Within revPBE, Ag10Cu2Sn3Sb (Pm) is found to have a density of states within about 0.4 eV of the Fermi level of 0.258 states/eV per atom. Within LDA, the hexagonal Laves phase TiFe2(10-10) surface (4.0 Å film) is found to have a calculated band gap of 0.00 eV. Within PBE+D3(BJ), a nanosheet of NbW3S8 (Cm) (1 layer) is found to have a work function of 5.72 eV. Co3V2Si4 (P-3m1) was studied in PET-OMat-S (machine-learned potential), where its energy of formation equals -0.31 eV per atom. Within r2SCAN, the (11-20) surface of Al2PAs (R3m) (7.9 Å film) (remark: doubtful: it includes the strain energy of another functional's geometry) is found to have a surface energy of 0.91 J/m². A sheet of γ-GaSe (R3m) (2 layers) was studied in LDA, where its ionization potential equals 5.46 eV. Measurements on GaSe (phase not stated) find an ionisation energy of 5.4 eV. BiSbSeTe2 (R3m) was studied in PBE+D3(BJ), where its elastic constant C44 equals 34.22 GPa and its Poisson's ratio (Hill average) equals 0.243. A neutral Ni vacancy (site 3 of 3) in PtNi3Si4 (Pm) (32-atom cell, from the pure elements) was studied in r2SCAN (remark: doubtful: it includes the strain energy of another functional's geometry), where its defect formation energy equals 1.93 eV.